DFT results

Crystal & Space group & Theory & Result \\
\hline
GdRu & Pm$\bar{3}$m & r2SCAN meta-GGA & largest site-resolved magnetic moment 7.10 μB; spontaneous magnetization 2.08 T; absolute spin polarisation at the Fermi level 7 %; min(E$_{non}$-FM) − E$_{FM}$ 12.2 meV per magnetic atom \\
CaSnSiO5 & C2/c & r²SCANh & net spin moment 0.0 μB/atom \\